Q: What does r2SCAN+rVV10 give for Mg5TeSe4 (I-4m2)?
A: The mean atomic volume is 27.4 Å³ per atom.

Task: estimate the DFT-r2SCAN result for NpGa4 (No. 74).
Answer: volumetric mass density 9.05 g/cm³, decomposition energy (negative if stable) 6 meV per atom, cohesive energy Ec 3.53 eV per atom and DOS at EF 0.28 per eV per atom

Q: What does DFT-r2SCAN give for Mg3Ag6In (No. 11)?
A: The mean atomic volume is 18.1 Å³ per atom.

Task: estimate the r2SCAN+rVV10 result for the (30-2) Sc2Ti3Si4 surface (No. 14).
Answer: γ_surf 2.16 J m⁻²

Q: What does DFT-r2SCAN give for Fe3GaAl (No. 166)?
A: The volumetric mass density is 6.43 g/cm³, the decomposition energy (negative if stable) is 110 meV per atom, the cohesive energy Ec is 4.16 eV per atom and the DOS at EF is 0.47 per eV per atom.

Task: estimate the r2SCAN (on a learned potential's structures, which DFT didn't relax again where its forces were small, with any size correction from that potential's own relaxations) result for BaCa2(AsO4)2 (No. 148) (remark: here with no correction for the supercell's size).
Answer: 3D percolation barrier for interstitial H migration 0.994 eV

Task: estimate the r2SCAN+rVV10 result for the (11-1) LiCuCl4 surface (No. 14).
Answer: γ_surf 0.27 J m⁻²

Task: estimate the DFT-r2SCAN result for CuBe2GaTe4 (No. 121).
Answer: volumetric mass density 5.51 g/cm³, decomposition energy (negative if stable) 18 meV per atom and cohesive energy Ec 3.31 eV per atom